DFT results

When gaseous AsFCl⁺ (singlet, cation of: chlorofluoroarsenic) is calculated with ωB97X-D3(BJ), the Hirshfeld atomic charge of As is 0.89 e, the Hirshfeld atomic charge of F is -0.07 e and the Hirshfeld atomic charge of Cl is 0.18 e.
When the etch step *HfF + HF(g) → *HfF-F + H (on 1 O) (HF splitting its H-F bond; once the site has reacted with 1 HF) on clean (-111)-oriented slab of monoclinic HfO₂ (1.31 nm² cell) is calculated with RPBE//r2SCAN+rVV10 (remark: not checked against measurements), the ΔE_ads before reaction (negative if bound) is -0.65 eV and the reaction energy referenced to the separated reactants is -0.73 eV.
When the Gaᵢ defect in InGaZnO₄ [P2/m] (with its cations ordered, in its lowest form at each charge) is calculated with DD-r2SCAN (remark: the same atoms are lower as another defect; not checked against measurements), the charge-state +3 relaxation volume, Fermi level pinned to the valence band edge is 22.2 Å3, the Ω_rel for q = +3 with EF at the conduction-band minimum is 33.2 Å3, the dΔE_f/dε for (001) in-plane biaxial strain (positive in tension), q = +3, εF = 0 at the VBM is 268 meV/% and the strain derivative of the defect formation energy under uniaxial tension along [100], charge state +3, Fermi level at the VBM is 34 meV/%.
When the band of the bend of OH bonded to Ga (one mode per cell) at the reacting site after the step H2O(g) → OH* + H* (at two bonded surface atoms (bare Ga and bare N)) on clean GaN(10-10) (1.3 nm² cell) is calculated with r2SCAN+rVV10 (remark: the product may have lower forms), the wave number (harmonic) is 875 cm-1 and the harmonic band position after H → D exchange is 627 cm-1.
We ran RPBE//r2SCAN+rVV10 on the etch reaction Co(s) + 2 HCl(g) + 2 PMe3(g) → CoCl2(PMe3)2(g) + H2(g) of elemental Co in bulk form [P63/mmc] (remark: only r2SCAN+rVV10 has a lab check's verdict; another spin state is close in energy) and found that its overall reaction energy per atom removed is -1.21 eV.
We ran B3LYP-D4/C-PCM with no outer waters on [HfF(OH)₃(H₂O)₂] in aqueous solution (distorted octahedral, singlet) and found that its highest harmonic frequency is 3854 cm-1.
When wurtzite GaN with Sr on 4.17% of the cation sites and Hf on 4.17% of the cation sites (stress-free, one quasi-random Ga44Sr2Hf2N48 cell) is calculated with r2SCAN meta-GGA (remark: not checked against measurements), the square of the thickness-mode electromechanical coupling factor kt is 2.3 %.
We ran HSE06 ΔSCF on an O atom (bonded to 1 Si at 1.63 Å and 2 Hf at 2.26 to 2.30 Å; 1.8 Å into the amorphous SiO2 from the SiO2/HfO2 interface nearest the channel's upper face) in a stack of HfO₂/nitrided-SiO₂ gate stack on Si(001) (remark: atoms' shifts narrowly missed their lab check; one small model of the interface) and found that its O 1s core-level shift relative to the mean binding energy inside the amorphous SiO₂ on the channel's top face is -0.96 eV.
We ran r2SCAN+rVV10//rev-vdW-DF2 on the elementary step CHNC(CH₃)NC* → CH₃C(N)NC* + CH* on CoAl(110) with mixed Al/Co termination (remark: not checked against measurements; the energy of spin polarization is rev-vdW-DF2's; the program warned about an electronic state; the slab's lower magnetic state isn't used) and found that its ΔrE for separately adsorbed species is -0.65 eV.
When a t-HfO₂ (101) slab in vacuum (P42/nmc, 6 cation layers) (indexed on a 3.6 × 3.6 × 5.2 Å cell, bare, doped with 1 La for Hf and 1 interstitial H per 45 Å² cell, dopants in the outermost cation layer) is calculated with r2SCAN on r2SCAN+rVV10 geometries (remark: not checked against measurements; the doped film is only metastable), the E_sol vs. La₂O₃ (hexagonal, consumed), H₂O (consumed) and HfO₂ (monoclinic, released) is -2.415 eV per La and the dopant-induced shift in the vacuum-level step ΔE_vac (dopant side minus far side) is -1.29 eV.
When the gas-phase reaction Sc(NCO)3 → Sc(NCO)2 + NCO is calculated with a collision-limit estimate on PBE0-D3(BJ) (remark: not checked against measurements), the common logarithm of an upper bound on the high-pressure-limit rate constant in s⁻¹ at 200 °C is -36.5, the common logarithm of an upper bound on the high-pressure-limit rate constant in s⁻¹ at 300 °C is -26.9 and the common logarithm of an upper bound on the high-pressure-limit rate constant in s⁻¹ at 400 °C is -20.0.
When a Si dangling bond (backed by three Si, a centre of the Pb family) near the interface of Si4O5N2 on Si(001) (0.9 Å into the Si from interface 1, total charge 0, reaction: Si• + H2 → Si-H + H) is calculated with HISS + transition-state theory with a kT/h prefactor (remark: one path at one site in one model; the released atom ends up bonded, not free; the same calculation in HSE06 missed its lab check), the base-10 logarithm of the reverse rate constant (s⁻¹) including zero-point energy at 125 °C is 9.0 and the base-10 logarithm of the reverse rate constant (s⁻¹) including zero-point energy at 400 °C is 10.8.
When the reaction CH2CH* + O* → C2H2* + OH* on Pt(111) is calculated with harmonic transition-state theory on optB88-vdW//rev-vdW-DF2 (remark: the same calculation in rev-vdW-DF2 missed its lab check on barriers), the log10 of the site-normalized forward rate constant in s⁻¹ at unit coverages, 200 °C is 1.3, the log10 of the site-normalized forward rate constant in s⁻¹ at unit coverages, 300 °C is 3.4, the log10 of the site-normalized forward rate constant in s⁻¹ at unit coverages, 400 °C is 4.9 and the log10 of the backward rate constant in site⁻¹ s⁻¹ at 300 °C and unit coverages is 3.5.
We ran r2SCAN+rVV10 on the reaction O-H* + O-ZnMe* → (O)2Zn* + CH4 (later ligand exchange; following O-H* + ZnMe2 → O-ZnMe* + CH4; the grafted Zn is bonded to one O of the surface) on amorphous SiO2 with 4.1 OH per nm² (1.45 nm² cell) (remark: one patch of a glass that a learned potential made) and found that its ΔZPE‡ is -0.12 eV.
We ran CCSD(T)//ωB97X-D3(BJ) on the OH⁺ + Ba + 2e⁻ fragmentation channel of gas-phase Ba(OH) under electron ionization (remark: not checked against measurements) and found that its thermodynamic energy threshold E_thr at 0 K is 17.36 eV.
When the aqueous conversion of [WO2(O2)(OH)]⁻ (roughly trigonal bipyramidal, singlet, ligand bound by 2 O) to [WO(O2)(OH)3]⁻ (pentagonal pyramidal, singlet, ligand bound by 2 O) (balanced by liquid water; ligand, in any protonation state: peroxide) is calculated with PBE0-D3(BJ)/SMD//B3LYP-D4 with no outer waters (remark: not checked against measurements), the ΔG°(25 °C) is 31.0 kJ/mol.